DFT results

rev-vdW-DF2 gives tetragonal CuSn3O4 (P4mm) a density of electronic states g(E) within roughly 0.2 eV on either side of the Fermi level of 0.212 states/eV per atom.